Calculated properties

When Al3As2GaSb2 [P-4m2] (on the lattice of GaAl3P2Sb2) is calculated with DFT-HSE06, the theoretical lowest direct band-gap energy E_dir is 1.487 eV.